First-principles data

clean NiAl(110), ordered monolayer of the phosphonic acid C10H6F17O3P (R-PO(OH)2 → RPO3H* + ½ H2, R = 1H,1H,2H,2H-perfluorodecyl) by optB88-vdW on rev-vdW-DF2 geometries (remark: not checked against measurements; a small difference, which magnifies errors) → reaction energy per additional molecule as coverage goes from 2.47 to 2.89 nm⁻² (negative if favourable) -4.4 eV, reaction energy per additional molecule as coverage goes from 2.89 to 3.46 nm⁻² (negative if favourable) -3.3 eV
bare monoclinic HfO2(-111), ordered monolayer of the carboxylic acid C7H5F9O2 (R-COOH → RCOO* + H*, R = 1H,1H,2H,2H-perfluorohexyl, H* on a surface anion) by optB88-vdW on rev-vdW-DF2 geometries (remark: not checked against measurements; a small difference, which magnifies errors) → reaction energy per additional molecule as coverage goes from 2.29 to 3.44 nm⁻² (negative if favourable) -2.5 eV
clean AlN(10-10), ordered monolayer of the alcohol C4H10O (R-OH → RO* + H*, R = butyl, H* on a surface anion) by BEEF-vdW on rev-vdW-DF2 geometries (remark: not checked against measurements; a small difference, which magnifies errors) → reaction energy per additional molecule as coverage goes from 2.59 to 3.24 nm⁻² (negative if favourable) -4.0 eV, reaction energy per additional molecule as coverage goes from 3.24 to 4.32 nm⁻² (negative if favourable) -2.7 eV
clean TiC(100), ordered monolayer of the thiol C18H38S (R-SH → RS* + ½ H2, R = octadecyl) by optB88-vdW on rev-vdW-DF2 geometries (remark: not checked against measurements; a small difference, which magnifies errors) → reaction energy per additional molecule as coverage goes from 3.57 to 4.29 nm⁻² (negative if favourable) -1.7 eV, reaction energy per additional molecule as coverage goes from 4.29 to 5.36 nm⁻² (negative if favourable) -2.4 eV
bare ZrN(100), ordered monolayer of the carboxylic acid C13H26O2 (R-COOH → RCOO* + ½ H2, R = dodecyl) by BEEF-vdW on rev-vdW-DF2 geometries (remark: not checked against measurements; a small difference, which magnifies errors) → reaction energy per additional molecule as coverage goes from 3.18 to 3.82 nm⁻² (negative if favourable) -3.6 eV, reaction energy per additional molecule as coverage goes from 3.82 to 4.77 nm⁻² (negative if favourable) -3.2 eV
clean tungsten (110) surface, ordered monolayer of the phosphonic acid C18H39O3P (R-PO(OH)2 → RPO3H* + ½ H2, R = octadecyl) by rev-vdW-DF2 (remark: not checked against measurements; a small difference, which magnifies errors) → reaction energy per additional molecule as coverage goes from 3.54 to 4.04 nm⁻² (negative if favourable) -4.7 eV, reaction energy per additional molecule as coverage goes from 4.04 to 4.72 nm⁻² (negative if favourable) -5.0 eV
clean silver (111) surface, ordered monolayer of the carboxylic acid C12H22O2 (R-COOH → RCOO* + ½ H2, R = undec-10-enyl) by BEEF-vdW on rev-vdW-DF2 geometries (remark: not checked against measurements; a small difference, which magnifies errors) → reaction energy per additional molecule as coverage goes from 3.97 to 4.63 nm⁻² (negative if favourable) -0.6 eV, reaction energy per additional molecule as coverage goes from 4.63 to 5.56 nm⁻² (negative if favourable) 0.4 eV
TiO2 (anatase, (101) surface, no adsorbates), ordered monolayer of the carboxylic acid C7HF5O2 (R-COOH → RCOO* + H*, R = pentafluorophenyl, H* on a surface anion) by rev-vdW-DF2 (remark: not checked against measurements; a small difference, which magnifies errors) → reaction energy per additional molecule as coverage goes from 2.07 to 2.58 nm⁻² (negative if favourable) -2.1 eV, reaction energy per additional molecule as coverage goes from 2.58 to 3.45 nm⁻² (negative if favourable) -1.7 eV
bare Ta(110), ordered monolayer of the sulfonic acid C4H10O3S (R-SO3H → RSO3* + ½ H2, R = butyl) by BEEF-vdW on rev-vdW-DF2 geometries (remark: not checked against measurements; a small difference, which magnifies errors) → reaction energy per additional molecule as coverage goes from 3.72 to 4.35 nm⁻² (negative if favourable) -2.6 eV, reaction energy per additional molecule as coverage goes from 4.35 to 5.21 nm⁻² (negative if favourable) -0.9 eV
bare Ni(111), ordered monolayer of the thiol C12H23F3S (R-SH → RS* + ½ H2, R = 12,12,12-trifluorododecyl) by BEEF-vdW on rev-vdW-DF2 geometries (remark: not checked against measurements; a small difference, which magnifies errors) → reaction energy per additional molecule as coverage goes from 3.21 to 3.85 nm⁻² (negative if favourable) -0.2 eV, reaction energy per additional molecule as coverage goes from 3.85 to 4.81 nm⁻² (negative if favourable) -2.9 eV
clean rutile SnO2(110), ordered monolayer of the phosphonic acid C8H19O3P (R-PO(OH)2 → RPO3H* + H*, R = octyl, H* on a surface anion) by rev-vdW-DF2 (remark: not checked against measurements; sensitive to the slab's thickness; a small difference, which magnifies errors; at one density or more, a proton has passed between the heads, so the equation gives their average form; at one density or more, protons moved, so the layer isn't quite the equation's product) → reaction energy per additional molecule as coverage goes from 2.33 to 3.11 nm⁻² (negative if favourable) -2.7 eV
clean aluminum (111) surface, ordered monolayer of the amine C18H39N (R-NH2 → RNH2*, R = octadecyl) by rev-vdW-DF2 (remark: not checked against measurements; a thicker slab binds a little more weakly; a small difference, which magnifies errors) → reaction energy per additional molecule as coverage goes from 3.63 to 4.15 nm⁻² (negative if favourable) -1.7 eV, reaction energy per additional molecule as coverage goes from 4.15 to 4.84 nm⁻² (negative if favourable) -1.4 eV
pristine (10-10) surface of wurtzite ZnO, ordered monolayer of the sulfonic acid C18H38O3S (R-SO3H → RSO3* + H*, R = octadecyl, H* on a surface anion) by r2SCAN+rVV10 on rev-vdW-DF2 geometries (remark: not checked against measurements; a small difference, which magnifies errors) → reaction energy per additional molecule as coverage goes from 2.39 to 2.98 nm⁻² (negative if favourable) -4.2 eV, reaction energy per additional molecule as coverage goes from 2.98 to 3.98 nm⁻² (negative if favourable) -3.9 eV
bare MgO(100), ordered monolayer of the alcohol C4H10O (R-OH → RO* + H*, R = butyl, H* on a surface anion) by rev-vdW-DF2 (remark: not checked against measurements; a small difference, which magnifies errors; at one density or more, protons moved, so the layer isn't quite the equation's product) → reaction energy per additional molecule as coverage goes from 3.25 to 3.79 nm⁻² (negative if favourable) -0.7 eV, reaction energy per additional molecule as coverage goes from 3.79 to 4.55 nm⁻² (negative if favourable) -1.3 eV
clean TiN(100), ordered monolayer of the phosphonic acid C11H23O3P (R-PO(OH)2 → RPO3H* + ½ H2, R = undec-10-enyl) by rev-vdW-DF2 (remark: not checked against measurements; a small difference, which magnifies errors) → reaction energy per additional molecule as coverage goes from 3.20 to 3.74 nm⁻² (negative if favourable) -4.5 eV, reaction energy per additional molecule as coverage goes from 3.74 to 4.48 nm⁻² (negative if favourable) -3.4 eV
bare Rh(111), ordered monolayer of the amine C8H19N (R-NH2 → RNH2*, R = octyl) by optB88-vdW on rev-vdW-DF2 geometries (remark: not checked against measurements; a small difference, which magnifies errors) → reaction energy per additional molecule as coverage goes from 4.02 to 4.60 nm⁻² (negative if favourable) -1.0 eV, reaction energy per additional molecule as coverage goes from 4.60 to 5.36 nm⁻² (negative if favourable) -1.4 eV
pristine (001) facet of monoclinic-phase ZrO2, ordered monolayer of the phosphonic acid C12H27O3P (R-PO(OH)2 → RPO3H* + H*, R = dodecyl, H* on a surface anion) by optB88-vdW on rev-vdW-DF2 geometries (remark: not checked against measurements; the surface may rebuild to a lower form; a small difference, which magnifies errors; at one density or more, includes a rearrangement of the surface; at one density or more, protons moved, so the layer isn't quite the equation's product) → reaction energy per additional molecule as coverage goes from 2.48 to 3.73 nm⁻² (negative if favourable) -4.3 eV
clean palladium (111) surface, ordered monolayer of the thiol C6H6S (R-SH → RS* + ½ H2, R = phenyl) by optB88-vdW on rev-vdW-DF2 geometries (remark: not checked against measurements; r2SCAN+rVV10's magnetism here may be an artefact; a small difference, which magnifies errors) → reaction energy per additional molecule as coverage goes from 3.81 to 4.36 nm⁻² (negative if favourable) -0.8 eV, reaction energy per additional molecule as coverage goes from 4.36 to 5.09 nm⁻² (negative if favourable) -0.8 eV
clean RuAl(110), ordered monolayer of the thiol C7H8S (R-SH → RS* + ½ H2, R = benzyl) by rev-vdW-DF2 (remark: not checked against measurements; r2SCAN+rVV10's magnetism here may be an artefact; a small difference, which magnifies errors; at one density or more, a ring has leant over, and binds through its carbons) → reaction energy per additional molecule as coverage goes from 3.19 to 3.99 nm⁻² (negative if favourable) -1.5 eV
bare Re(0001), ordered monolayer of the amine C18H39N (R-NH2 → RNH2*, R = octadecyl) by rev-vdW-DF2 (remark: not checked against measurements; a small difference, which magnifies errors) → reaction energy per additional molecule as coverage goes from 3.81 to 4.36 nm⁻² (negative if favourable) -1.2 eV, reaction energy per additional molecule as coverage goes from 4.36 to 5.08 nm⁻² (negative if favourable) -1.5 eV
clean GaN(10-10), ordered monolayer of the thiol C10H5F17S (R-SH → RS* + H*, R = 1H,1H,2H,2H-perfluorodecyl, H* on a surface anion) by r2SCAN+rVV10 on rev-vdW-DF2 geometries (remark: not checked against measurements; a small difference, which magnifies errors) → reaction energy per additional molecule as coverage goes from 2.03 to 2.43 nm⁻² (negative if favourable) -3.2 eV, reaction energy per additional molecule as coverage goes from 2.43 to 3.04 nm⁻² (negative if favourable) -3.6 eV